HSE06 gives Fe₇Ni [Pmmm] (-2.25% biaxial strain in the (001) plane, other dimensions held) a theoretical electronic band gap of 0.0 eV.

optPBE-vdW predicts that Ba₄BiO₆ [R3̄c] has a theoretical electronic band gap of 0.0 eV.

rev-vdW-DF2 predicts that vanadium diselenide (VSe₂) [P6₃mc] (on the lattice of TaSe2) has a theoretical electronic band gap of 0.0 eV.

HSE06+D3(BJ) gives NbPtS2Se2 [Pm] (at 1 GPa) a theoretical electronic band gap of 0.0 eV.

HSE06 gives Sr₂UZnO₆ [Fm3̄m] a theoretical electronic band gap of 3.6 eV.

vdW-DF2 predicts that AgCuAu₃Sn₃ [P3m1] (+3% biaxial strain in the (10-10) plane, other dimensions held) has a theoretical electronic band gap of 0.0 eV.

rVV10 gives FeIn₄ [Im3̄m] (spins parallel) a theoretical electronic band gap of 0.0 eV.

DD-r²SCANH predicts that C23H11F5Te2S2 [P-1] has a theoretical electronic band gap of 2.7 eV.

HSE06@PBE gives Ca₂BiTaO₆ [Amm2] a theoretical electronic band gap of 4.3 eV.

HSEsol gives MgPtNiIn [F4̄3m] (at 8 GPa) a theoretical electronic band gap of 0.0 eV.

HSE06+D3 predicts that Sb₄S₂TeSeCl₄ [Cm] has a theoretical electronic band gap of 1.8 eV.

sX-LDA gives VPt3Se6Te2 [P3m1] (+2% uniaxial strain along [11-20]) a theoretical electronic band gap of 0.0 eV.

DD-RSH-CAM predicts that Sr₂HfS₄ [Pbam] has a theoretical electronic band gap of 2.8 eV.

HSE06 predicts that Cd4HgS4Te [Cm] (+0.8% biaxial strain in the (001) plane) has a theoretical electronic band gap of 1.0 eV.

HSE06 gives CoNi₂ [Cmcm] a theoretical electronic band gap of 0.0 eV.

HSE06 predicts that Sr₃Ga₃Si₂SbO₁₄ [P321] (on the lattice of Ba3Ga3Si2SbO14) has a theoretical electronic band gap of 5.0 eV.